{"formula": "S2Sc2Se2Zn", "sg": "Cmm2, #35", "xc": "SevenNet-0+D3(BJ) (machine-learned potential)", "incompressibility [GPa]": 38}